DFT results

We ran PBEsol on r²SCAN geometries on one impact of a neutral 25 eV Xe atom on Si(100)-(2×1) with Br-saturated dimers (1 Br on each dimer Si) (normal incidence, impact parameter 0.93 Å to Br (2.1 Å above the top) and 0.70 Å to Si (at the top), slab at 0 K, at the instant of peak force on the projectile) (remark: not checked against measurements; one trajectory, not a mean) and found that its E_pot relative to the resting slab plus the isolated projectile is 8.44 eV.

We ran RPBE on r²SCAN geometries on one impact of a neutral 25 eV Ar atom on α-quartz SiO2(0001) with 9.7 geminal silanols per nm², after 6.3 exchanges per nm² of OH for F (incident along the normal, aimed at a point 0.1 Å from the highest Si atom, on a line that passes 1.10 Å from F 0.1 Å above the top and 1.50 Å from O 0.4 Å below the top, slab at 0 K, at the moment of the greatest force on the projectile) (remark: not checked against measurements; one trajectory, not a mean) and found that its E_pot relative to the resting slab plus the isolated projectile is 9.47 eV.

When one impact of a neutral 25 eV Cl atom on clean β-Si3N4 (0001) surface after reconstruction (incidence along the surface normal, lateral distance 1.78 Å to the N atom 0.8 Å below the top and 0.46 Å to the Si atom 1.9 Å below the top, slab temperature 0 K, at peak projectile force) is calculated with PBEsol on r²SCAN geometries (remark: not checked against measurements; one trajectory, not a mean), the E_pot relative to the resting slab plus the isolated projectile is 12.87 eV.

When one impact of a neutral 5 eV H atom on amorphous Al2O3 with fluorine, reconstructed (normal incidence, aimed 0.1 Å from the highest Al atom, on a line passing 0.84 Å from an F 1.3 Å above the top and 0.10 Å from an Al at the top, slab at 0 K, at the moment of greatest force on the projectile) is calculated with DFT-r2SCAN (remark: not checked against measurements; one trajectory, not a mean; a learned potential made the glass), the E_pot relative to the resting slab plus the isolated projectile is 2.35 eV.